First-principles data

regular Si-Si bond with added 2 H near the interface of SiO2 on Si0.75Ge0.25(001) strained to Si, 1.5 Å deep in Si0.75Ge0.25, measured from interface 1 by HISS (remark: one site in one model; shallow levels aren't counted; includes a wider rearrangement of the stack; its depth differs with its charge) => stable charge across the gap of Si0.75Ge0.25 0.00 e
AlN (P6_3mc, no. 186), interstitial sodium at an a-type threading edge dislocation (TED), Burgers vector 1/3⟨11-20⟩, line along [0001], glide plane (1-100), core structure: 4 ring, one defect per 10.0 Å of line by HSE06 on r2SCAN geometries (remark: the same calculation in r2SCAN missed its lab check in Si; the clean core has a lower form, which was corrected for; the core shifts or is rebuilt, so it depends on the defects' spacing) => binding energy to the dislocation (positive if they attract, charge +1) 3.46 eV, binding energy to the dislocation (positive if they attract, charge -1) 8.33 eV
monoclinic HfO2 (P2_1/c, no. 14), tungsten–carbon defect pair (W_Hf–C_O), charge +1, spin 1/2, on the O site with 4 Hf at a mean 2.20 Å, about C1 symmetry, nucleus: O with 3 Hf at 2.15 to 2.29 Å and 1 W at 2.25 Å, 2.56 Å from the atom with the most spin by HSE06 (remark: this charge is never the stable one) => isotropic ¹⁷O hyperfine coupling a -17.7 MHz, axial ¹⁷O hyperfine coupling b (A∥ = a + 2b) -5.40 MHz, quadrupole coupling eQVzz/h of ¹⁷O -2.57 MHz, field-gradient asymmetry η 0.35, net spin on the atom (in its Voronoi cell) 0.033 electrons, net s spin on the atom (in its PAW sphere) 0.002 electrons
amorphous oxide with a metal composition of In:Ga:Zn = 1:4:1, Ga atom (with a share of the trapped electrons; neighbours O at 1.87, 1.89 and 2.09 Å; nearest metal Zn at 2.47 Å; 1.49 Å from the defect) at an O vacancy (charge 0; the missing O was bonded to 1 In, 2 Ga and 1 Zn; nearest metals Ga at 1.5 Å, Zn at 1.7 Å, Ga at 2.3 Å, In at 2.3 Å and Ga at 3.5 Å) by r2SCAN (remark: not checked against measurements; a learned potential made the glass; with the core hole its sign may differ) => initial-state Ga 1s binding-energy shift (relative to its element's mean in the defect-free film) -0.14 eV, initial-state Ga 1s binding-energy shift (relative to the same atom without the defect) -0.12 eV
gaseous CoCp(C2Me2), name: (2-butyne)(cyclopentadienyl)cobalt by G0W0@ωB97X-D3(BJ)//ωB97X-D3(BJ) (remark: not checked against measurements; a ground state's spin is unsure) => binding energy of occupied level 7 (counted from the highest, with levels of like energy grouped) 9.1 eV, binding energy of occupied level 8 (counted from the highest, with levels of like energy grouped) 9.6 eV, binding energy of occupied level 9 (counted from the highest, with levels of like energy grouped) 10.0 eV, binding energy of occupied level 10 (counted from the highest, with levels of like energy grouped) 10.0 eV, binding energy of occupied level 11 (counted from the highest, with levels of like energy grouped) 10.1 eV, binding energy of occupied level 12 (counted from the highest, with levels of like energy grouped) 10.4 eV
4H-SiC, magnesium–chlorine defect pair (Mg_Si–Cl_C), 4H polytype, charge 0, spin 1/2, on the hexagonal site of C and the quasi-cubic site of Si, about C1 symmetry, nucleus: Cl with 3 Si at 2.21 to 2.47 Å and 1 Mg at 2.32 Å, part of the defect, 2.47 Å from the atom with the most spin by HSE06 (remark: the isotropic part lacks core polarization; in a test radical the isotropic part was over 25% off the all-electron value) => principal ³⁵Cl hyperfine value (smallest in size) 48.7 MHz, principal ³⁵Cl hyperfine value (middle in size) 49.8 MHz, principal ³⁵Cl hyperfine value (largest in size) 54.0 MHz
amorphous InGaZnO4 (cooled at 3 K/ps), O atom (bonded to 2 Ga and 1 Zn; 3.39 Å from the defect) at interstitial H (charge +1; as a hydroxyl; nearest metals Ga at 2.2 Å, Zn at 2.4 Å, Zn at 2.4 Å, Zn at 2.5 Å and In at 2.7 Å) by r2SCAN (remark: not checked against measurements; a learned potential made the glass; without the cell's charged background, about 0.2 eV higher per unit of positive charge; with the core hole its sign may differ) => initial-state O 1s binding-energy shift (relative to its element's mean in the defect-free film) 0.41 eV, initial-state O 1s binding-energy shift (relative to the same atom without the defect) 0.31 eV
SiO2/Al0.25Ga0.75N system (polar Al0.25Ga0.75N orientations), added F atom (bonded to 2 Ga at 1.99 to 2.16 Å with an angle of 90°; 0.5 Å into the amorphous SiO2 from the interface at the metal face (0001) of Al0.25Ga0.75N) at a Ga dangling bond (backed by three N) with added F (charge 0; 0.2 Å into the Al0.25Ga0.75N from the interface at the metal face (0001) of Al0.25Ga0.75N) in a stack by r2SCAN ΔSCF on HSE06 geometries (remark: atoms' shifts narrowly missed their lab check; one small model of the interface) => core-level F 1s binding energy (from the valence band maximum of Al0.25Ga0.75N, calibrated to one measured line) 682.78 eV
Ru(0001) with no preadsorbed species, band of the up-and-down vibration of H bonded to three Ru (one mode per cell) at the reacting site after the step NMe2* → MeN=CH2* + H* (earlier: NMe2 is adsorbed alone), 1.0 nm² per periodic cell by r2SCAN+rVV10 (remark: such values missed their lab check in r2SCAN+rVV10; the product may have lower forms) => harmonic wavenumber 1201 cm-1
an adlayer of MeCp on Al-terminated D023-ZrAl3(110), 1.47 nm² cell by rev-vdW-DF2 (remark: lies above a mixture of thinner and denser layers in rev-vdW-DF2) => work function (3.4 per nm²) 3.71 eV, mean Bader charge per adsorbate (3.4 per nm²) -0.80 e
gas-phase reaction [GaMe2(OAc)]2 → 2 GaMe2(OAc) by a collision-limit estimate on ωB97M(2)//PBE0-D3(BJ) (remark: not checked against measurements) => log10 of an upper bound on the high-pressure rate constant in s⁻¹ (200 °C) 10.8, log10 of an upper bound on the high-pressure rate constant in s⁻¹ (300 °C) 12.2
gaseous VCl3(OSiMe3), name: trichloro(trimethylsiloxo)vanadium by binary-encounter-Bethe (BEB) theory on G0W0 levels//ωB97X-D3(BJ) (remark: not checked against measurements) => total electron-impact ionization cross section at 10 eV 0.0246 Å², total electron-impact ionization cross section at 12 eV 0.388 Å², total electron-impact ionization cross section at 15 eV 3.32 Å², total electron-impact ionization cross section at 20 eV 9.95 Å², total electron-impact ionization cross section at 30 eV 18.9 Å², total electron-impact ionization cross section at 50 eV 26.1 Å²